First-principles data

| formula | space group | case | method | remark | electron affinity [eV] |
|---|---|---|---|---|---|
| rhombohedral Sn₂HfSiO₆ | R3 | sheet, layer count 2 | rVV10 | doubtful | 2.6 |